DFT results

ZnMg<sub>2</sub>YN<sub>3</sub> (No. 194), temperature: 300 by DFT (r2SCAN) => maximum directional lattice thermal conductivity at room temperature from the Boltzmann transport equation with r2SCAN 14.90 W/mK, isotopically pure average lattice thermal conductivity at room temperature (r2SCAN, BTE) 13.20 W/mK, four-phonon contribution to the total scattering rate of heat-carrying phonons at room temperature (BTE, r2SCAN) 4 %, κ-weighted median phonon MFP (r2SCAN, BTE, 300 K) 43.3 nm
PtMg<sub>2</sub>Si (No. 194) by DFT (r2SCAN) => calculated VBM–CBM gap 0.00 eV
Be<sub>5</sub>Sc (No. 191) by PBEsol with the coupling to phonons => Sommerfeld coefficient 5.04 mJ/(mol K²)
SnHg<sub>3</sub>F<sub>6</sub> (No. 12) by DFT (r2SCAN) => ρ 7.78 g/cm^3, energy above the convex hull of competing phases -22 meV/atom, cohesive energy per atom 2.93 eV per atom
GaInS<sub>3</sub> (No. 160) by r2SCAN+rVV10 => electron effective mass averaged in the layer plane 0.19 m_0
HgSnP2Se6 (P-1) by DFT (r2SCAN) => ion-clamped dielectric constant (r²SCAN) 7.75
SbBO<sub>4</sub> (No. 82) by hybrid DFT (HSE06) => calculated VBM–CBM gap 4.69 eV
VO<sub>3</sub>H<sub>2</sub> (No. 38) by r2SCAN+rVV10 => atomic volume 8.3 Å^3/atom
K<sub>2</sub>CaC<sub>2</sub>O<sub>6</sub> (No. 166), temperature: 300 by Boltzmann equation in PET-MAD (on a structure that the potential relaxed and DFT didn't) => cutoff MFP giving half of the total lattice thermal conductivity at room temperature by the BTE with a machine-learned force field 2.7 nm
Pt<sub>2</sub>YB (No. 180) by DFT (r2SCAN) => solar-weighted absorptance of a planar surface 47 %, LSPR quality factor −ε′/ε″ (λ = 633 nm) 0.00, power reflection coefficient at 633 nm 51 %, daylight transmittance at a film thickness of 10 nm 26 %, polarised reflectance contrast ΔR at 633 nm 1 points, middle principal plasma frequency normalised by the highest 0.59
NaBrF4 (I4/mcm) by DFT (r2SCAN) => atomic volume 14.2 Å^3/atom
K2Zn (Pnma) by r2SCAN+rVV10, from the optical spectrum => conduction-electron plasma energy 3.23 eV